DFT results

With r2SCAN, we obtain for Ni_B^× in YNi3AlB [P6/mmm] (36-atom cell) a N(E) within ~0.4 eV of EF of 0.528 states/eV per atom. Calculations on W_Ta in Ta2Pd9Zn [P4/mmm] (1 in 8) with PBEsol yield a N(E) within ~0.4 eV of EF of 0.508 states/eV per atom.